Simulation summary

Compound, Symmetry, Case, Functional, Result
CoCrFeO4, "Imma, No. 74", -, r2SCAN+U, root-mean-square displacement of cobalt atoms along a at 298 K 0.065 Å; √⟨u_b²⟩ of Co at 298 K 0.066 Å; Co c-axis RMS displacement at 298 K 0.067 Å; root-mean-square displacement of iron atoms along a at 298 K 0.062 Å; √⟨u_b²⟩ of Fe at 298 K 0.063 Å; Fe c-axis RMS displacement at 298 K 0.062 Å
Ti3P-type SiTa3, -, "Ta 4f core level, reference: tantalum, in space group 229", r²SCAN, BE relative to EF 22.26 eV; shift in binding energy 0.66 eV; initial-state BE shift 0.56 eV; final-state screening contribution to the chemical shift 0.10 eV
AuIrS2, "R-3m, No. 166", -, r²SCAN, first moment of the normalized gold partial phonon density of states 78 cm-1; first moment of the normalized iridium partial phonon density of states 164 cm-1; first moment of the normalized sulfur partial phonon density of states 359 cm-1
Bi6MoO12, R-3, -, r²SCAN, calculated Eg^dir 2.30 eV; calculated E_gap with SO coupling 1.81 eV
Br7ThTl3, "Cm, No. 8", Br 3d5/2 core level, HSE, electron binding energy with the valence band edge Ev taken as zero 66.23 eV
TaVO5, Pnma, electrons, HSE06 + spin-orbit coupling, S at carrier concentration 1e+18 cm⁻³ and T = 300 K -452 uV/K; S at carrier concentration 1e+19 cm⁻³ and T = 300 K -259 uV/K; S at carrier concentration 1e+20 cm⁻³ and T = 300 K -107 uV/K; S at carrier concentration 1e+21 cm⁻³ and T = 300 K -25 uV/K
strontium dibromide, "Pnma, No. 62", calculated at 300 K, r2SCAN+rVV10, wavenumber below which vibrational modes carry 50% of the heat current 30 cm-1; wavenumber below which vibrational modes carry 90% of the heat current 92 cm-1
CuGa3As2Te2, P-4m2, -, r²SCAN, ⟨ε_static⟩ 14.0; average polar phonon energy 30 meV; average phonon energy ⟨ħω⟩ 20 meV